{"compound": "aqueous cleavage of the Si-N bond of Si(NH2)2F-NHSiH3 (a cluster model of silicon nitride) by NH2OH (by its O)", "system": "3 additional explicit water molecules, 1 M etchant, associative mechanism", "method": "ωB97M-V/SMD//B3LYP-D4", "remark": "this method missed its lab check", "electronic energy of the sixth intermediate relative to the separated reactants (adduct) [kJ/mol]": -72.1, "electronic energy of the seventh transition state relative to the separated reactants (H transfer) [kJ/mol]": -64.2, "electronic energy of the seventh intermediate relative to the separated reactants (adduct) [kJ/mol]": -80.8, "electronic energy of the eighth transition state relative to the separated reactants (Si-N breaks) [kJ/mol]": -62.1, "relative electronic energy of the product complex (separated reactants set to zero) [kJ mol⁻¹]": -101.1}
{"compound": "Si3H8 adsorbed on Si-terminated C54-TiSi2(111) precovered with 10.3 Cl per nm²", "system": "1.36 nm² cell", "method": "r2SCAN+rVV10//rev-vdW-DF2", "remark": "the same calculation in rev-vdW-DF2 missed its lab check on clean surfaces; the surface itself rearranges; the layer rearranges into a lower form than its reference; an adsorbed state may be short-lived; it may split as it lands; the layer has a lower arrangement that the search missed; may include a further rebuilding of the surface; it binds differently on the clean surface", "E_ads − E_ads(clean surface), positive if weaker [eV]": 0.48}
{"compound": "p(2×2) asymmetric-dimer reconstruction of clean Si(100)", "system": "O atom (bonded to H and O, and to Si of the surface) of intact adsorbed H2O2, coverage = 0.85/nm2", "method": "r2SCAN on r2SCAN+rVV10 geometries", "remark": "at best metastable, as a reacted form is lower", "ground-state q_Bader(O) [e]": -0.83}
{"compound": "low-density a-InGaZnO₄ model with ρ = 5.24 g·cm⁻³", "system": "In atom (bonded to 4 O and 1 H; to 5 O without the defect; 1.86 Å from the defect) at an O vacancy holding one H (charge +1; as H on metal; the missing O was bonded to 1 In and 2 Zn; nearest metals In at 1.9 Å, Zn at 2.2 Å, Zn at 2.3 Å, Zn at 3.3 Å and In at 4.1 Å)", "method": "DFT (r2SCAN)", "remark": "such values missed their lab check, which had only other elements; a learned potential made the glass; includes a lasting rearrangement of the glass; the sign means little, as η is near 1", "indium-115 quadrupolar coupling C_Q [MHz]": 111, "asymmetry parameter of the nuclear quadrupole interaction": 0.99}
{"compound": "asymmetric 61.9° grain boundary (1 -5 5)/(-7 -1 1) (Σ17) in fluorite PtAl2", "method": "DFT (r2SCAN)", "remark": "not checked against measurements; may depend on the cell's size", "grain boundary formation energy [J/m2]": 0.79}
{"compound": "clean copper (111) surface", "system": "reaction EtI → C2H4I* + H* (by C-H scission; EtI = iodoethane), supercell area of 0.88 nm²", "method": "optB88-vdW//r2SCAN+rVV10", "remark": "not checked against measurements", "reaction energy from the separated reactants to the adsorbed products, with the surface annealed [eV]": 0.09}
{"compound": "5-layer stack of WS2 in AbA CaC AbA BaB AbA stacking", "system": "sites labeled bottom to top, uppercase for anions and lowercase for cations", "method": "r2SCAN+rVV10", "lattice constant a (taken from the isolated layer and kept fixed) [Å]": 3.173}
{"compound": "gallium nitride (GaN)", "space_group": "P6₃mc", "system": "Mg on Ga's site at the inversion domain boundary of the type IDB* on (10-10), q = -1", "method": "DFT (r2SCAN)", "Bader charge of Mg at the site nearest the fault plane [e]": 1.70, "nearest-neighbour distance of Mg at the site closest to the fault plane [Å]": 2.013, "Bader charge of Mg far from the fault [e]": 1.70, "nearest-neighbor distance of Mg far from the fault [Å]": 2.031}
{"compound": "amorphous Si3N4 with 4.3 NH2 and 4.3 NH per nm²", "system": "surface N atom (bonded to 2 H and Si, and to Hf of the adsorbate; 0.1 Å above the adsorbate-free surface's top heavy atom) beside intact adsorbed HfF4, coverage 0.86 per nm²", "method": "HSE06 ΔSCF on r2SCAN+rVV10 geometries", "remark": "its lab check passed, but had no case like this; one small patch, and a learned potential made the glass; the surface is metastable, as it has a lower form", "BE(N 1s) relative to E_vac of the surface prior to adsorption (single-line experimental calibration) [eV]": 403.55, "XPS chemical shift of N 1s from the substrate component [eV]": 2.48}
{"compound": "the reaction CHNH* → CNH* + H* on Al/Sc-terminated Al3Sc(111)", "method": "RPBE//rev-vdW-DF2", "remark": "not checked against measurements", "reaction energy with each species adsorbed separately [eV]": 0.83}
{"compound": "surface reaction Al(N(CH₃)₂)Cl(ads) → Al(N(CH₃)₂)(ads) + Cl(ads) on RhAl(110) with Al/Rh termination", "method": "rev-vdW-DF2", "remark": "this method missed its lab check", "forward activation barrier from the adsorbed reactant [eV]": 0.66}
{"compound": "clean ruthenium (0001) surface", "system": "trichloro(cyclopentadienyl)hafnium adsorbed on a full inhibitor layer of acetylacetone (enol) (bound by Hacac → C5H7O2* + ½ H2; 2.5 per nm²), supercell area of 1.57 nm²", "method": "r2SCAN+rVV10", "remark": "not checked against measurements", "adsorption energy for molecular (undissociated) adsorption, negative if favourable [eV]": -0.76}
{"compound": "the reaction H2* + F* → HF* + H* on Mo(110) precovered with 8.0 O per nm²", "system": "1.12 nm² cell", "method": "rev-vdW-DF2", "remark": "this method missed its lab check on clean surfaces' barriers", "ΔE‡ from the separately adsorbed reactants [eV]": 0.88, "transition-state energy relative to the separately adsorbed products [eV]": 0.51}
{"compound": "MoOCl4 adsorbed on hydroxylated α-Al2O3(0001), with 15.3 bridging OH per nm²", "system": "coverage 0.73 per nm², intact", "method": "r2SCAN+rVV10", "remark": "a bond of the surface opens", "surface deformation energy [eV]": 1.78, "E_def(adsorbate) [eV]": 1.69, "adsorbate-surface interaction energy relative to the deformed fragments [eV]": -4.39, "nonlocal dispersion contribution to the adsorption energy [eV]": -0.48, "change in vibrational zero-point energy (ZPE) due to adsorption [eV]": 0.02, "maximum adsorbate vibrational wavenumber (harmonic approximation) [cm-1]": 982}
{"compound": "isolated Be⁰–Kr⁰ atom pair", "system": "state: lowest found, energy reference: free atoms", "method": "scalar-relativistic Hartree-Fock", "remark": "not checked against measurements", "interatomic potential energy U(r) at r = 0.8 Å [eV]": 91.52, "interatomic potential energy U(r) at r = 0.9 Å [eV]": 62.83, "interatomic potential energy U(r) at r = 1 Å [eV]": 43.19, "interatomic potential energy U(r) at r = 1.1 Å [eV]": 29.62, "interatomic potential energy U(r) at r = 1.2 Å [eV]": 20.36, "interatomic potential energy U(r) at r = 1.3 Å [eV]": 14.12}
{"compound": "gaseous GaF2Cl", "system": "name: chlorodifluorogallium", "method": "binary-encounter-Bethe (BEB) theory on Hartree-Fock orbitals with an ωB97M-V threshold", "remark": "not checked against measurements", "Maxwellian electron-impact ionization rate coefficient at Te = 2 eV [m³/s]": 3.9e-17, "Maxwellian electron-impact ionization rate coefficient at Te = 3 eV [m³/s]": 5.2e-16, "Maxwellian electron-impact ionization rate coefficient at Te = 5 eV [m³/s]": 5e-15, "Maxwellian electron-impact ionization rate coefficient at Te = 10 eV [m³/s]": 3.5e-14}
{"compound": "the gas-phase ion-pair formation e⁻ + TiCp(OH)3 → Ti(OH)3⁺ + Cp⁻ + e⁻", "method": "B2GP-PLYP-D3(BJ)//ωB97X-D3(BJ)", "remark": "not checked against measurements", "Eth (thermochemical, 0 K) [eV]": 8.56}
{"compound": "fluorine-terminated m-HfO₂(-111) with a F surface density of 18.3 nm⁻²", "system": "reaction Hf(OCH3)* + 3 F* → Hf vacancy + HfF3(OCH3)(g) at a top Hf atom (originally bonded to already come out onto the surface, 6.3 Å from its site, and has 6 F), reconstructed surface, 1.31 nm² cell", "method": "rev-vdW-DF2//r2SCAN+rVV10", "remark": "not checked against measurements; includes a rearrangement of the surface; the surface has many rebuilt forms, and lower ones may exist; the surface is metastable, as it has a lower form", "energy to desorb the etch product [eV]": 2.34}
{"compound": "4H-silicon carbide", "system": "vacancy–P defect pair (V(C)–P(C)), minimum-energy configuration at every charge state", "method": "DD-r2SCAN", "remark": "not checked against measurements", "Ω_rel for q = -1 with EF at the valence-band maximum [Å3]": 10.8, "ΔV_rel (q = -1, EF = EC) [Å3]": 10.3, "strain derivative of the defect formation energy, dE_f/dε, for biaxial tension in the (001) plane, q = -1, EF at the VBM [meV/%]": -145, "lowest slope of formation energy vs. tensile strain among defect orientations, uniaxial stress along [100], charge -1, Fermi level at the valence band maximum [meV/%]": -188, "max ∂E_form/∂ε for [100] uniaxial stress, tension positive, maximum taken over orientations, charge state q = -1, εF = VBM [meV/%]": 8}
{"compound": "SiCl₃F(a) → SiCl₂F(a) + Cl(a) on the Si-terminated (112) face of the tetragonal polymorph of MoSi₂", "method": "harmonic transition-state theory on optB88-vdW//rev-vdW-DF2", "remark": "the same calculation in rev-vdW-DF2 missed its lab check on barriers", "log10(kf/s⁻¹) at 200 °C": 6.0, "log10(kf/s⁻¹) at 300 °C": 7.1, "log10(kf/s⁻¹) at 400 °C": 7.8, "log10 of the reverse rate constant in s⁻¹ at 300 °C, per site at unit coverages": -4.7, "log10 of the reactive sticking coefficient at 300 °C": -5.1}
{"compound": "dissociative attachment of a free electron to WCl₅(C₂H₄) (gas phase, products WCl₄(C₂H₄)⁻ and Cl)", "method": "r2SCAN-D4//ωB97X-D3(BJ)", "remark": "not checked against measurements", "Eth (thermochemical, 0 K) [eV]": -0.49}
{"compound": "diamond-cubic germanium", "space_group": "Fd-3m", "system": "Hg substitutional, at the experimental lattice parameters, charge state -2", "method": "DFT (r2SCAN)", "remark": "such values missed their lab check; one k-point can split like atoms by about 0.3 eV", "initial-state ΔEB(Ge 2p) w.r.t. perfect crystal (avg. of 3 atoms at r = 2.5 Å from defect center, lower-valued of 2 site types at this r) [eV]": -1.01, "Ge 2p BE shift vs. defect-free bulk in the initial-state approximation (single atom 2.5 Å from the defect centre, higher-valued of 2 environments at this distance) [eV]": -0.95, "initial-state contribution to the Ge 2p XPS binding-energy shift from the pristine crystal, averaged over 11 atoms 4.0 Å from the defect centre [eV]": -0.49}
{"compound": "h-boron nitride", "space_group": "P6₃/mmc", "system": "Si interstitial", "method": "DD-RSH-CAM", "remark": "a lower state may be missing; this method missed its lab check", "(2-/3-) level relative to the valence band maximum [eV]": 6.28, "(2-/3-) level's depth below the conduction band minimum [eV]": 0.45}
{"compound": "intermediate in the aqueous cleavage of the In-P bond of In(OH)2(H2O)-PH2 (a cluster model of InP) by water", "system": "2 further explicit waters, in pure water, hydrolysis; at this point: with the bond whole and no new group other than water on the metal", "method": "B3LYP-D4/C-PCM", "internuclear distance of the scissile In–P bond to the leaving group [Å]": 2.772}
{"compound": "reaction RuClBr₃(g) + e⁻ → RuBr₃⁺(g) + Cl(g) + 2e⁻", "method": "PBE0-D3(BJ)//ωB97X-D3(BJ)", "remark": "not checked against measurements; a ground state's spin is unsure", "Eth (thermochemical, 0 K) [eV]": 11.58}
{"compound": "the gas-phase oxidative addition PtCl2(CO)2 + H2O → PtH(OH)Cl2(CO)2", "method": "CCSD(T)//ωB97X-D3(BJ)", "remark": "the same calculation in ωB97M-V missed its lab check on transition metals' reaction enthalpies", "ΔH of reaction at 298 K [kJ mol⁻¹]": 187.0}
{"compound": "aqueous [Ru(C6H4O2)(H2O)4]", "system": "octahedral, singlet, ligand bound by 2 phenolic O; ligand, in any protonation state: catecholate", "method": "ωB97M-V/SMD//B3LYP-D4 with 12 explicit outer waters", "total IAO charge of the explicit outer hydration shell [e]": 0.01}
{"compound": "the gas-phase reaction TaEtF4 → TaHF4 + C2H4", "method": "ωB97M-V//PBE0-D3(BJ) in PySCF", "remark": "not checked against measurements", "single-step enthalpy barrier at 298 K [kJ mol⁻¹]": 141.0}
{"compound": "isolated Be⁰–Os⁰ atom pair", "system": "screened-to-unscreened ratio of the internuclear potential, for the lowest state found", "method": "scalar-relativistic r2SCAN", "remark": "not checked against measurements", "V(r)/[Z₁Z₂e²/(4πε₀r)] at a separation of 0.45 Å": 0.0680, "V(r)/[Z₁Z₂e²/(4πε₀r)] at a separation of 0.5 Å": 0.0550, "V(r)/[Z₁Z₂e²/(4πε₀r)] at a separation of 0.6 Å": 0.0370}
{"compound": "gas-phase reaction Al(CH3O)Cl2 → Al(CH3O)Cl + Cl", "method": "RPBE//PBE0-D3(BJ)", "remark": "not checked against measurements", "molar reaction enthalpy at 298 K [kJ mol⁻¹]": 447.6}
{"compound": "Si₄₀O₄₀N₁₈C₁₀H₁₄ model of amorphous SiOCN with 11 at.% hydrogen", "system": "reaction Si-C + H2O → Si-OH + H-C of one molecule with one Si-C bond, at one 1.88 Å bond picked as typical, with the attacked Si bonded to 2 O, 1 N and 1 C, and the leaving C to 4 Si at angles of 105°, 111° and 122° to the bond", "method": "r2SCAN+rVV10", "remark": "not checked against measurements; the glass is a bond-switching model", "pre-reactive complex energy relative to the separated reactants (free molecule and empty glass) [eV]": -0.43}
{"compound": "reaction Al(C2H5)2(Cp)* → Al(C2H5)2* + (Cp)* on Al-terminated RuAl(100)", "method": "optB88-vdW//rev-vdW-DF2", "remark": "the same calculation in rev-vdW-DF2 missed its lab check", "forward activation barrier from the adsorbed reactant [eV]": 0.45, "apparent activation energy relative to the gas-phase reactant [eV]": -1.41}